Calculated properties

| compound | symmetry | case | functional | remark | result |
|---|---|---|---|---|---|
| HfTi2Sb | Cmcm | - | MS-PBEl | doubtful: it includes the strain energy of another functional's geometry | formation energy from the elements -0.44 eV/atom |
| Hf2Mn3Ge (10-10) | P63/mmc | 12.8 Å film | HISS | - | magnetization M 1.52 μ_B/atom |
| Al2BP3 | - | (100) thin film, about 7 Å thick (on the ordered crystal's own axes), with As for the outermost P | HISS | - | ionization potential 6.12 eV |
| La3Pd2Si2N3 | I4/mmm | (100) surface, 3.9 Å film | r2SCAN+SOC | doubtful: it includes the strain energy of another functional's geometry | surface energy γ 1.07 J/m2 |
| Cd4Zn4S5Te3 | P3m1 | Br substitutional on S (site 5 of 5), 1 in 15 | TM | - | computed electronic gap between occupied and empty levels 0.000 eV |
| Ta2Se | P4/nmm | Ru substituting for Ta (13-fold site), 1 in 16 | r2SCAN+rVV10+SOC | - | density of electronic states g(E) within roughly 0.4 eV on either side of the Fermi level 0.515 states/eV per atom |
| Mg2Ru2Sn | - | (100) thin film, about 10 Å thick (on the ordered crystal's own axes), with Ag for the outermost Mg | HISS | doubtful: the cells may be in different spin or electronic states, so their differences needn't come from the stated change | density of electronic states g(E) within roughly 0.2 eV on either side of the Fermi level 0.285 states/eV per atom |
| wurtzite ZnTe | P63mc | Mg substituting for Zn, 1 in 18 | r2SCAN+SOC | doubtful: it includes the strain energy of another functional's geometry | substitution energy -0.88 eV |
| CuZn8 | I4/mmm | Mg substitutional on Zn (next to 2 Cu and 10 Zn), 1 in 24 | SevenNet-l3i5 (machine-learned potential) | - | substitution energy -0.18 eV |
| RbK2PtO4 | I-4m2 | - | MACE-MPA-0 (machine-learned potential) | - | elastic modulus C44 10.50 GPa; isotropic Poisson ratio (VRH) 0.279; polycrystalline P-wave velocity 3.375 km s⁻¹; transverse acoustic velocity vT in polycrystalline form 1.869 km s⁻¹; Debye temperature from elastic constants 228.4 K |
| CuInSiSe4 | I-4 | - | MS1 | - | computed largest Eg near the Fermi energy 1.368 eV; computed electronic gap between occupied and empty levels 1.368 eV |
| YCuHf2N4 | Cmcm | - | PET-OMAD-S (machine-learned potential) | - | Debye temperature from elastic constants 522.2 K |
| Pt2Al3 | P-3m1 | Nb substituting for Al (6-fold site), 1 in 18 | HISS | - | density of electronic states g(E) within roughly 0.4 eV on either side of the Fermi level 0.174 states/eV per atom |
| W2B | I4/mcm | - | DFT (PBEsol) | - | density of electronic states g(E) within roughly 0.4 eV on either side of the Fermi level 0.547 states/eV per atom |
| Ti2GeN | R-3m | neutral Ge-site vacancy, 28-atom cell | hybrid DFT (HSE06) | - | density of electronic states g(E) within roughly 0.4 eV on either side of the Fermi level 0.454 states/eV per atom |
| Li2CdSiS4 | I-4 | (100) surface, 8.4 Å film | hybrid DFT (HSE06) | - | ionization potential 6.19 eV |